DFT results

TlNbOBr4 [P4, #75]; r2SCAN; calculated direct band gap 1.98 eV
K2Pt3S4 [Fmmm, #69]; r2SCAN; magnetic moment per atom 0.00 Bohr magnetons per atom
ScMnCoRh [F-43m, #216]; r2SCAN; largest atomic magnetic moment 3.65 Bohr magnetons; net magnetization 0.92 T; absolute DOS spin polarization at E_F 30 %; lowest energy among non-FM spin configurations, referenced to FM 62 meV per magnetic atom
CsPbAlO4 [I-4]; PBE; magnetic moment per atom 0.00 Bohr magnetons per atom